CoTiTeO₆ (space group P-31c, trigonal), absolute temperature 300 K
functional: r2SCAN+U
cutoff frequency for 50% of the phonon heat transport in 100 nm grains: 92 cm^-1
cutoff frequency for 90% of the phonon heat transport in 100 nm grains: 272 cm^-1

(NH₄)₂NaGaF₆ (space group Fm-3m, cubic), n-type carriers
functional: r2SCAN+SOC
maximum PF/τ at 300 K: 3.1 ×10¹⁰ W/(m K² s)
maximum PF/τ at 600 K: 8.6 ×10¹⁰ W/(m K² s)
maximum PF/τ at 900 K: 16 ×10¹⁰ W/(m K² s)

chalcopyrite ZnGeP2 (space group I-42d)
functional: r2SCAN+SOC
intrinsic S at T = 900 K (DOS scattering model): 183 uV/K

scandium sesquiselenide (space group R-3, rhombohedral)
functional: r2SCAN
frequency ω of the strongest infrared-active mode: 202 cm^-1
integrated IR intensity (strongest peak): 1138 km/mol
ΣI_IR: 3162 km/mol
frequency of the highest polar LO mode: 313 cm^-1